Simulation summary

Calculations on Ca-Sn co-doped wurtzite GaN with 16.7% Ca and 16.7% Sn on the cation sites (unstressed, disorder represented by a single Ga32Ca8Sn8N48 quasirandom cell) with HSE06 (remark: not checked against measurements) yield an a-axis lattice constant of 3.336 Å and a lattice parameter c of 5.357 Å.

Calculations on the NiPr2⁻ + SiCl2 fragmentation channel in DEA to gaseous SiCl2(NiPr2) with B2GP-PLYP-D3(BJ)//ωB97X-D3(BJ) (remark: not checked against measurements) yield a minimum energy thermochemically required for the reaction at 0 K of 1.53 eV.

Calculations on O on C's site in 3C-SiC [F-43m] (charge +2) with HSE06 yield a radial distance R of the 4 nearest Si atoms from O of 1.99 Å and an O–Si stretching force constant for the 4 nearest Si neighbors of -2.2 eV/Å².

With optB88-vdW//rev-vdW-DF2, we obtain for CHNH2* → NH2* + CH* on Al-terminated Al3Ti(110) (remark: the same calculation in rev-vdW-DF2 missed its lab check) an activation energy from the adsorbed reactant of 0.52 eV.

Calculations on C14 HfAl2 (r2SCAN-relaxed structure) with GGA-PBEsol yield a G/A (ballistic) across (0001) of 0.190 ×10¹⁵ S/m², a G/A (ballistic) across (10-10) of 0.201 ×10¹⁵ S/m², a G/A (ballistic) across (11-20) of 0.205 ×10¹⁵ S/m² and a G/A (ballistic) across (10-11) of 0.204 ×10¹⁵ S/m².

Calculations on the reaction MoCl4* → MoCl3* + Cl* on Mo(110) with r2SCAN+rVV10//rev-vdW-DF2 (remark: the same calculation in rev-vdW-DF2 missed its lab check; the barrier may be too low, as DFT didn't follow the whole path; it probably has a faster way to split; the top lies below the separated reactants or products) yield an activation energy from the adsorbed reactant of 0.18 eV and a transition-state energy relative to the gas-phase reactant of -5.73 eV.

Calculations on a complex of a H interstitial defect and a C dopant on an O site (H(i)–C(O)) in monoclinic Ga2O3 (charge -1, at a 3-fold site of O, Cs symmetry, atom: the defect's H, with 1 C as neighbours) with r²SCAN yield a single-atom spring constant k_max along the stiffest direction with all other atoms clamped of 34.8 eV/Å², an on-site IFC (intermediate axis, other atoms fixed) of 2.89 eV/Å², a minimum principal value of the onsite force-constant tensor Φii (all other atoms clamped) of 2.67 eV/Å² and a H − D isotopic difference in harmonic zero-point vibrational energy (ZPVE) of 85 meV.

Calculations on a Zr dopant on a La site (Zr(La)) in A-type La2O3 (lowest formation energy configuration for each q) with r²SCAN (remark: not checked against measurements) yield a P_min (q = -1, EF at VBM), lowest principal value of the elastic dipole tensor Pij (P > 0 for expansion) of -5.2 eV, a P2 (principal elastic dipole components ordered P1 ≤ P2 ≤ P3, positive = expansive), q = -1, EF = E_VBM of -0.6 eV and a P1 in the -1 charge state for EF = Ev (elastic dipole principal values ordered P1 ≥ P2 ≥ P3, positive for dilatation of the crystal) of 1.7 eV.

Calculations on a primary knock-on aluminum atom in Al2O3 (corundum lattice, 190-atom box at 0 K, struck atom with 6 bonds to O, knock-on direction tilted roughly 3° from [10-10], 37° from heading straight at a bonded atom, Al atom 2.7 Å ahead lying 0.6 Å off the initial line of flight) with r2SCAN molecular dynamics (remark: this method missed its lab check in oxides) yield a threshold displacement energy for any permanent damage of 84.8 eV and a threshold displacement energy for Frenkel pair formation (not necessarily involving the struck atom) of 84.8 eV.

With RPBE, we obtain for substitutional Sc on the Al site at the Σ5 (210)[001] symmetric tilt grain boundary in L1₂-ordered Al3Sc (one antisite per 1.12 nm² of boundary area) (remark: not checked against measurements) a Rice-Wang change in reversible work of separation per antisite atom (negative if embrittling), antisite atom at its energetically preferred site on either cleaved surface of -0.17 eV.

Calculations on As substituting for Si at the Σ5 (310)[001] symmetric tilt grain boundary in fluorite CoSi2 (substituting on the most compressed Si site, one solute atom per 0.89 nm²) with r²SCAN (remark: not checked against measurements) yield a bulk-to-segregation-site energy difference for the solute, substitutional in bulk CoSi2 as reference (negative = exothermic segregation) of 0.10 eV.

Calculations on a free-standing (-111) film of 5 cation layers cut from monoclinic (P21/c) Hf0.5Zr0.5O2 (Hf and Zr in alternate planes, with 3 H2O taken up on each face per 44 Å² cell) with r2SCAN+rVV10 (remark: the same calculation in HSE06 missed its lab check; sensitive to the arrangement of H; the k-mesh can miss a band edge) yield a bulk-referenced ionization potential (average of the two surfaces) of 6.14 eV.

With scalar-relativistic ωB97M-V, we obtain for the Fe–Au pair (neutral atoms, isolated) (lowest potential curve found, separated-atom asymptote set to zero) (remark: not checked against measurements) an interaction potential at an internuclear distance of 1.4 Å of 27.03 eV, an interaction potential at an internuclear distance of 1.5 Å of 17.17 eV, an interaction potential at an internuclear distance of 1.6 Å of 10.36 eV, an interaction potential at an internuclear distance of 1.8 Å of 2.999 eV, an interaction potential at an internuclear distance of 2 Å of -0.080 eV and an interaction potential at an internuclear distance of 2.2 Å of -1.247 eV.

Calculations on the Ni–Pb pair (neutral atoms, isolated) (screened-to-unscreened ratio of the internuclear potential, for the lowest state found) with scalar-relativistic r2SCAN (remark: not checked against measurements) yield a Coulomb screening function at an internuclear distance of 0.35 Å of 0.0856, a Coulomb screening function at an internuclear distance of 0.4 Å of 0.0670, a Coulomb screening function at an internuclear distance of 0.45 Å of 0.0533, a Coulomb screening function at an internuclear distance of 0.5 Å of 0.0427, a Coulomb screening function at an internuclear distance of 0.6 Å of 0.0271 and a Coulomb screening function at an internuclear distance of 0.7 Å of 0.0176.

With ωB97M-V/SMD//B3LYP-D4, we obtain for the SiON wet-etch step in which HF cleaves the Si-O bond of the model cluster Si(NHSiH3)2(OH)-OSiH3 in water (3 extra explicit H2O, [etchant] = 1 M, associative alternative to the lowest pathway found) (remark: this method missed its lab check) an overall free-energy barrier ΔG‡ (25 °C, largest climb from the reactants or any earlier minimum) of 54.3 kJ/mol.

Calculations on Si2H6 dissociation (Si2H6* → 2 SiH3*) on the Si termination of IrSi(011) (b < a < c setting) with RPBE//rev-vdW-DF2 (remark: not checked against measurements) yield a ΔE_rxn (species adsorbed separately) of -2.23 eV.